Crystal; Case; Theory; Remark; Result
O_i point defect near the interface of a-Al2O3 on a-SiO2; 2.0 Å into the amorphous Al2O3 from interface 1, bonded to 1 Al + 1 O at charge +1, bonded to 3 Al at charge -2; TASK; "one site in one model; one charge is only metastable; the glass itself may hold the carrier; includes a wider rearrangement of the stack; not converged with the cell's size; the same calculation in HSE06 missed its lab check"; (+1/0) charge transition level above the a-Al2O3 VBM -0.19 eV
substitutional C on the Si site near the Al2O3/4H-SiC(0001) interface; 0.6 Å into the 4H-SiC from interface 2, the C face, (000-1), of 4H-SiC against Al2O3, at a site bonded to 4 C; HSE06; "one site in one model; includes a wider rearrangement of the stack; this method missed its lab check"; "(+1/-1) charge transition level above the a-Al2O3 VBM 4.03 eV; (+1/-1) charge transition level below the CBM of amorphous Al2O3 1.41 eV"
interstitial hydrogen near the Al2O3/Ge(001) heterointerface; 0.7 Å into the amorphous Al2O3 from interface 1, the upper (001) face of Ge against Al2O3, bonded to 1 O at charge +1, bonded to 1 O at charge -1; HSE06; "one site in one model; one charge is only metastable; includes a wider rearrangement of the stack; the H stays a proton, with its electrons on the stack's own atoms; its depth differs with its charge; this method missed its lab check"; "(0/-1) charge transition level above the a-Al2O3 VBM 1.18 eV; (0/-1) charge transition level below the CBM of amorphous Al2O3 4.26 eV"
an O vacancy near the interface of amorphous Al2O3 on monolayer MoS2; 3.7 Å into the amorphous Al2O3 from interface 1, at a site bonded to 3 Al; HSE06+D3(BJ); "one site in one model; one charge is only metastable; includes a wider rearrangement of the stack; the defect moves or rebonds away from this site; not converged with the cell's size; a lower structure may be missing; this method missed its lab check"; "(+2/0) charge transition level above the a-Al2O3 VBM 3.86 eV; (+2/0) charge transition level below the CBM of amorphous Al2O3 1.58 eV"
V_As centre in the near-interface region of Al2O3 on cation-terminated In0.5Ga0.5As(001); 2.0 Å into the In0.5Ga0.5As from interface 1, the upper cation-terminated (001) face of In0.5Ga0.5As against Al2O3, at a site bonded to 2 Ga + 2 In; HSE06; "one site in one model; one charge is only metastable; includes a wider rearrangement of the stack; this method missed its lab check"; "(+2/+1) charge transition level above the a-Al2O3 VBM 1.28 eV; (+2/+1) charge transition level below the CBM of amorphous Al2O3 4.16 eV; trap energy E_T − E_V for the +1/0 transition, with respect to the In0.5Ga0.5As valence band 0.71 eV; distance below the In0.5Ga0.5As CBM of the Fermi level at which charge states +1 and 0 have equal formation energy -0.19 eV; (+1/0) charge transition level above the a-Al2O3 VBM 3.08 eV; (+1/0) charge transition level below the CBM of amorphous Al2O3 2.36 eV"